Q: What does r2SCAN ΔSCF on HSE06 geometries give for a Si atom (bonded to 4 Si at 2.35 to 2.57 Å; 2.1 Å from the defect's centre; 7.7 Å into the Si from the interface) at a Si vacancy (charge -2; 8.8 Å into the Si from the interface) in a stack of SiO$_2$/Si(001) (model 3) (remark: atoms' shifts narrowly missed their lab check; one small model of the interface; the carrier is trapped on other atoms nearby; the frozen core made Si's shifts 12% too large in test molecules)?
A: The binding-energy shift of the Si 2p photoemission line from its mean position in the defect-free Si interior is -0.89 eV.